Calculated properties

1. gaseous MoHF2, name: difluorohydridomolybdenum: binary-encounter-Bethe (BEB) theory on G0W0 levels//ωB97X-D3(BJ) (remark: not checked against measurements) total electron impact ionisation cross-section at 70 eV 7.68 Å², total electron impact ionisation cross-section at 100 eV 7.85 Å², total electron impact ionisation cross-section at 200 eV 6.77 Å², total electron impact ionisation cross-section at 500 eV 4.28 Å², total electron impact ionisation cross-section at 1000 eV 2.68 Å²
2. Cu in Fm-3m, Ge-O pair (Ge on Cu's site and interstitial O), 108-site supercell, 4.02 Å apart, sharing 1 host neighbour, O beside 6 Cu: r²SCAN change in relaxation volume upon pair formation -0.2 Å³, largest shift in position of any host atom 0.19 Å, Bader charge on Ge 0.00 e, d_min(Ge-Cu) 2.46 Å, off-centre shift of germanium relative to its lattice site 0.04 Å, Bader charge on O -1.15 e